- H4CuO2Cl2 (C2/m): revTPSS (remark: not the ground state) theoretical band gap 0.45 eV
- ordered Al0.75Ga0.25Sb0.5As0.5 (Fmm2, orthorhombic), ε_biax = +1.6% in the (001) plane, all other strains zero: DFT-PBE electron effective mass 0.05 m_e
- ordered Ge0.2Si0.8 (R3m, rhombohedral), (10-10)-plane biaxial strain: +1%: Tersoff (force field) energy relative to the unstrained cell 2.355 meV/atom, mean in-plane stress, positive in tension 1.825 GPa
- Li2TlVO4 (P2/c, monoclinic): DFT-r2SCAN largest spin moment on one atom 1.600 μB